Computed values

| Compound | System | Method | Remark | Infrared intensity per cell for polarization perpendicular to the surface [km/mol] |
|---|---|---|---|---|
| α-cristobalite SiO2(101) surface with 4.9 single silanol groups per nm² | band of the bend of CH bonded to two C and Hf (mixed with the C-C stretch of CH bonded to two C and Hf; the highest in wavenumber of 6 such; 4 modes per cell) at the reacting site before the step O-Hf(C5H5)2Cl* + H2O → O-Hf(C5H5)2(OH)* + HCl (earlier: HfCp2Cl2 binds at O-H and loses Cl as HCl), cell area 1.6 nm² | r²SCAN+rVV10 | not checked against measurements | 3.3 |
| β-Si3N4(0001) with 6.0 NH2/nm² and 6.0 NH/nm² | band of the scissor of NH2 bonded to Si (mixed with the scissor of NH2 bonded to Hf; the lower in wavenumber of 2 such; one mode per cell) at the reacting site before the step N-HfCl(NH2)2* + NH3 → N-Hf(NH2)3* + HCl (earlier: HfCl4 binds at N-H and loses Cl as HCl, then NH3 replaces the grafted group's Cl with NH2, releasing HCl (twice)), cell area 1.5 nm² | r²SCAN+rVV10 | not checked against measurements | 11 |
| H/Si(100)-(2×1) at 1 ML coverage (one H on each dimerized Si) | band of the umbrella of CH3 bonded to C (mixed with the wag of CH2 bonded to C and N; 7 modes per cell) at the reacting site after the step Si-H* + Hf(NEt2)4 → Si-Hf(NEt2)3* + HNEt2, cell area 1.2 nm² | DFT-PBEsol | not checked against measurements; the product may have lower forms | 11 |
| amorphous InGaZnO4 with 6.9 OH per nm² | band of the O-H stretch of hydrogen-bonded OH bonded to two Zn (one mode per cell) at the reacting site after the step O-H* + O-WF5* → (O)2WF4* + HF (earlier: WF6 binds at O-H and loses F as HF), 1.2 nm² cell | rev-vdW-DF2 | not checked against measurements; one small patch, and a learned potential made the glass; the product may have lower forms | 140 |